Computed values

compound & case & theory & remark & overall reaction energy, separated reactants to separated products [eV] \\
\hline
Si(100)(2×1)-F, one F atop each dimer atom & etch step (*Si)2(*SiF)Si• + BCl3(g) → (*Si)2(*SiF)SiCl + BCl2(g) (the dangling bond taking Cl from BCl3), 1.18 nm² surface cell & rev-vdW-DF2//r²SCAN+rVV10 & not checked against measurements & 0.96 \\